DFT results

At the DFT-r2SCAN level, hexagonal C1 Ir1 V2 in P6<sub>3</sub>/mmc, #194 shows an ω<sub>p</sub> of 4.62 eV, a root-mean-square Fermi velocity of 3.83 ×10⁵ m/s, a product of resistivity and mean free path of 9.93 ×10⁻¹⁶ Ω m², a minimum plasma frequency of 3.75 eV, a largest principal plasma frequency of 4.99 eV and a product of resistivity and electron mean free path along the most favourable axis of 8.68 ×10⁻¹⁶ Ω m².
According to DFT-r2SCAN, orthorhombic Ir2 Pt3 V3 in Immm, #71 has a ρλ along the worst axis of 26.8 ×10⁻¹⁶ Ω m² and a current spin polarization of -7 %.
At the r²SCAN+rVV10 level, orthorhombic C<sub>10</sub>H<sub>12</sub>AgF<sub>4</sub>N<sub>2</sub>NbO<sub>3</sub> in Cmme, #67 shows an EFG V<sub>zz</sub> (N) of -6.31 ×10²¹ V/m², an electric field gradient asymmetry η at the nitrogen nucleus of 0.21, a size of the N NMR quadrupolar coupling C<sub>Q</sub> of 3.12 MHz and a frequency of the uppermost N NQR line of 2.50 MHz.
At the DFT-r2SCAN level, monoclinic Hf2 Ni1 Pd1 in C2/m, #12 shows an average Bader volume of Hf of 14.3 Å³, an average Bader volume of Ni of 18.1 Å³ and an average Bader volume of Pd of 22.3 Å³.
At the DFT-r2SCAN level, tetragonal Ir4 Mg1 Ti1 Zn2 in P4/mmm, #123 shows a wavelength at the reflectance minimum of 650 nm and a R at the reflectance dip of 48 %.
According to DFT-r2SCAN, tetragonal Ag1 Pd1 Sc2 in P4/mmm, #123 has a real dielectric function ε<sub>1</sub>(633 nm) of -4.0 and an ε″(633 nm) of 6.0.
At the r²SCAN+rVV10 shifted to the HSE06 gap level, orthorhombic Rb2 Se3 Ti1 in Cmcm, #63 shows a calculated blueshift of the absorption onset from the bandgap of 0.00 eV, a threshold energy for direct absorption of 10 per micrometer of 1.75 eV and an ideal solar conversion efficiency of a 0.5 micron thick PV cell without phonon-assisted absorption of 29.4 %.
According to r²SCAN+U, rhombohedral Cr1 O8 S2 in R3, #146 has a total magnetic moment per atom of 0.18 μB/atom.
According to DFT-HSE06, monoclinic In1 O8 P2 V1 in C2/m, #12 has a max. abs. magnetic moment per V atom (within atomic spheres) of 1.53 μB.
According to r²SCAN+rVV10, rhombohedral Br8 Ca3 Eu1 in R-3m, #166 has a conduction-band effective mass of 0.84 m_0.
At the r²SCAN+rVV10 level, rhombohedral Cs3 Pu3 Sb1 Se8 in R-3m, #166 shows a size of the Sb NMR quadrupolar coupling C<sub>Q</sub> of 51.0 MHz and a frequency of the uppermost Sb NQR line of 15.3 MHz.
According to DFT-r2SCAN, orthorhombic In2 Rh1 Y1 in Cmcm, #63 has a Fermi-level density of states of 0.55 per eV per atom.
According to DFT-r2SCAN, trigonal As1 Ba1 O6 Pt1 in P312, #149 has a density of states at the Fermi level with spin-orbit coupling of 0.13 per eV per atom.
At the r²SCAN+rVV10 level, tetragonal ordered YTe<sub>0.8</sub>Se<sub>0.2</sub> in I4/mmm, #139 shows a distance between the nearest yttrium and selenium atoms of 2.74 Å and a distance between the nearest yttrium and tellurium atoms of 3.02 Å.
According to DFT-r2SCAN, orthorhombic La1 Ni4 Si1 in Cmmm, #65 has a CIELAB lightness of 80, a CIE a* of 0.00, a CIE 1976 b* coordinate of 6 and a metric chroma C*<sub>ab</sub> of 6.
According to DFT-r2SCAN, BaTeO3 in Pnma has an electron DOS mass m<sub>de</sub> of 1.8 m_0, an effective density of states at the conduction band edge at 300 K of 6.1e+19 cm^-3, a ΔE to next CB of 0.00 eV, a hole effective mass of 12 m_0, a m*<sub>DOS</sub>,h of 8.7 m_0 and a valence-band effective DOS at 300 K of 6.4e+20 cm^-3.
At the r²SCAN+U level, triclinic Cr2 Mg1 O16 P4 Sb2 in P-1, #2 shows a band-gap shift per unit pressure of -41.5 meV/GPa, a calculated bandgap volume deformation potential α<sub>V</sub> of 2.19 eV, a calculated dE_g^dir/d ln V of 2.05 eV, a volume dependence of the magnetic moment, ∂ln m/∂ln V of 0.04 and an incompressibility K of 52.8 GPa.
At the DFT-r2SCAN level, tetragonal Fe2 Ge2 Ho1 in I4/mmm, #139 shows a distance between the nearest iron and germanium atoms of 2.45 Å and a distance between the nearest holmium and germanium atoms of 3.02 Å.
At the DFT-r2SCAN level, orthorhombic Ag1 Mn1 S4 Zr1 in Imma, #74 shows an average spin moment m<sub>s</sub> per Mn site including the moments it induces of 3.93 μB.
According to r²SCAN+rVV10, monoclinic Bi3 La8 Sn3 in C2, #5 has a saturation magnetization of 0.061 T and a spin polarization P at the Fermi energy of 36 %.
At the r²SCAN+rVV10 level, triclinic C<sub>14</sub>H<sub>10</sub>CuN<sub>2</sub>O<sub>8</sub> in P-1, #2 shows an average Bader volume of N of 12.4 Å³, an average Bader volume of H of 4.2 Å³, an average Bader volume of Cu of 10.8 Å³, an average Bader volume of C of 8.1 Å³ and an average Bader volume of O of 15.5 Å³.
At the r²SCAN+rVV10 level, triclinic Br6 Cs1 H1 Ir1 in P1, #1 shows a cell volume per atom of 31.3 Å^3/atom.
At the r²SCAN+rVV10 level, monoclinic Fr4 O4 Rh1 in C2/m, #12 shows a calculated band-gap energy of 1.13 eV.
At the DFT-r2SCAN level, MnRhGa in P63/mmc shows an interband contribution to ε<sub>2</sub> at 0.5 eV of 54, an interband contribution to ε<sub>2</sub> at 0.75 eV of 47, an interband contribution to ε<sub>2</sub> at 1 eV of 33, an interband contribution to ε<sub>2</sub> at 1.25 eV of 23, an interband contribution to ε<sub>2</sub> at 1.5 eV of 19 and an interband contribution to ε<sub>2</sub> at 2 eV of 16.
According to DFT-r2SCAN, tetragonal Ru1 Sc2 Sn1 in P4/mmm, #123 has a G-modulus of 37.7 GPa, an elastic modulus (E) of 99.6 GPa, a Poisson coefficient of 0.32, a ρ<sub>calc</sub> of 6.52 g cm⁻³, an incompressibility K of 87.4 GPa and an A^U of 1.6.
At the DFT-r2SCAN level, TiMoZn6 in P4/mmm shows an elastic constant C<sub>11</sub> of 199 GPa, an elastic constant C<sub>12</sub> of 110 GPa, an elastic constant C<sub>13</sub> of 92.3 GPa, an elastic constant C<sub>33</sub> of 208 GPa, an elastic constant C<sub>44</sub> of 94.2 GPa and an elastic constant C<sub>66</sub> of 100 GPa.
According to r²SCAN+rVV10, orthorhombic Br1 Gd1 Se1 in Pmmn, #59 has a conduction-band effective mass of 5.50 m_0.
According to r²SCAN+rVV10, orthorhombic Am1 Ce1 Se3 in Cmcm, #63 has a density of states at the Fermi level with spin-orbit coupling of 1.90 per eV per atom.
At the DFT-r2SCAN level, tetragonal Li4 N2 Ra1 in I4<sub>1</sub>/amd, #141 shows an EFG V<sub>zz</sub> (Ra) of -53.3 ×10²¹ V/m², an electric field gradient asymmetry η at the radium nucleus of 0.00, an EFG V<sub>zz</sub> (N) of -1.11 ×10²¹ V/m², an electric field gradient asymmetry η at the nitrogen nucleus of 0.92, a size of the N NMR quadrupolar coupling C<sub>Q</sub> of 0.549 MHz and a frequency of the uppermost N NQR line of 0.537 MHz.
According to DFT-r2SCAN, tetragonal ordered Ba<sub>0.8</sub>Ca<sub>0.2</sub>ZrO<sub>3</sub> in P4/m, #83 has a conduction-band effective mass of 0.57 m_0.
According to r²SCAN+U, GaCr2O6 in P42/mnm has an avg. Im ε<sub>inter</sub> for λ from 800 to 2500 nm of 14.
At the r²SCAN+U shifted to the HSE06 gap level, tetragonal Cl6 Fe1 K2 Mn1 in I4/m, #87 shows a RI (long-wavelength limit) of 1.75, an ε<sub>∞</sub> of 3.06, an optical constant n at 589 nm of 1.78, a Δn (long-wavelength limit) of 0.018, a birefringence (λ = 589 nm) of 0.022 and a reciprocal dispersive power of 34.